Crystal & Symmetry & Case & Functional & Remark & Result \\
\hline
TaMn2 & P63/mmc & - & r2SCAN meta-GGA & - & net spin moment 0.00 Bohr magnetons per atom \\
monoclinic FeV2S4 & C2/m, monoclinic & - & r2SCAN meta-GGA & - & volume 16.6 Å^3/atom \\
hexagonal InGaO3 & P63/mmc & - & r2SCAN+rVV10 & - & bulk modulus K 202 GPa \\
monoclinic Fe3Pd4 & C2/m, monoclinic & - & r2SCAN meta-GGA & - & net spin moment 1.51 Bohr magnetons per atom \\
triclinic La4MgMo2O12 & P-1, triclinic & - & r2SCAN+U & - & bulk modulus K 107 GPa \\
monoclinic MnSn(PO4)2 & P21/m, monoclinic & - & r2SCAN+U & - & largest atomic magnetic moment 4.17 Bohr magnetons; saturation magnetisation μ_0M_s 0.00 T; min(E_non-FM) − EFM -3 meV per magnetic atom \\
V2RhC & P63/mmc & (10-10) surface & r2SCAN meta-GGA & - & E_vac − EF 4.55 eV \\
monoclinic RbNaCdO2 & C2/m, monoclinic & - & HSE06 hybrid DFT & - & calculated band-gap energy 2.55 eV \\
ScMgCo4B4 & P4/mmm & - & r2SCAN meta-GGA & - & volumetric mass density 5.86 g/cm³; decomposition energy ΔEd (compound minus competing phases) 21 meV atom⁻¹; cohesive energy (E_coh) 5.32 eV/atom; density of states at the Fermi energy 0.45 per eV per atom \\
orthorhombic Sc2SbO & Pmmn, orthorhombic & - & r2SCAN meta-GGA & - & calculated band-gap energy 0.00 eV \\
tetragonal YPt5Al2 & I4/mmm, tetragonal & - & r2SCAN meta-GGA & - & bulk modulus K 190 GPa \\
rhombohedral SrY2Rh9 & R-3m, rhombohedral & - & r2SCAN meta-GGA & - & volumetric mass density 9.47 g/cm³; decomposition energy ΔEd (compound minus competing phases) -1 meV atom⁻¹; cohesive energy (E_coh) 5.39 eV/atom; density of states at the Fermi energy 0.97 per eV per atom \\
tetragonal PdAu3 & I4/mmm, tetragonal & - & r2SCAN meta-GGA & - & volumetric mass density 17.21 g/cm³; decomposition energy ΔEd (compound minus competing phases) -1 meV atom⁻¹; cohesive energy (E_coh) 3.68 eV/atom; density of states at the Fermi energy 0.30 per eV per atom \\
tetragonal Fe2CoAl4 & I4/mmm, tetragonal & - & r2SCAN meta-GGA & - & volumetric mass density 4.90 g/cm³; decomposition energy ΔEd (compound minus competing phases) 122 meV atom⁻¹; cohesive energy (E_coh) 4.27 eV/atom; density of states at the Fermi energy 0.47 per eV per atom \\
HfVF6 & Fm-3m & - & HSE06 hybrid DFT & - & net spin moment 0.00 Bohr magnetons per atom \\
cubic pyrochlore Cd2Nb2O7 & - & - & r2SCAN meta-GGA & - & enthalpy of formation -2.35 eV/atom \\
CaSb2F8 & C2 & - & r2SCAN+rVV10 & - & volume 14.7 Å^3/atom \\
scheelite-type SrMoO4 & - & (112) surface plane & r2SCAN meta-GGA & - & γ_surf 0.60 J/m^2 \\
orthorhombic LiCrVO4 & Imma, orthorhombic & - & r2SCAN+U & - & volumetric mass density 4.10 g/cm³; decomposition energy ΔEd (compound minus competing phases) 23 meV atom⁻¹ \\
Ti6PtIn & Pm-3 & - & r2SCAN meta-GGA & - & volumetric mass density 7.35 g/cm³; decomposition energy ΔEd (compound minus competing phases) 31 meV atom⁻¹; cohesive energy (E_coh) 4.94 eV/atom; density of states at the Fermi energy 1.05 per eV per atom \\
cubic Cs2LiTlF6 & Fm-3m, cubic & - & r2SCAN meta-GGA & - & net spin moment 0.00 Bohr magnetons per atom \\
cubic Ca4TeS3 & Pm-3m, cubic & - & derived from diffusion Monte Carlo on cohesion (with LDA's fixed nodes) and from the RPA on formation and cohesion (on r2SCAN's orbitals) & - & amount by which the random phase approximation underestimates the cohesive energy 0.21 eV/atom \\
hexagonal NiAuSn & P63/mmc, hexagonal & - & r2SCAN+rVV10 & - & net spin moment 0.00 Bohr magnetons per atom \\
kosmochlor (NaCrSi2O6) & - & - & r2SCAN+U & the magnetic order is undecided & net spin moment 0.30 Bohr magnetons per atom \\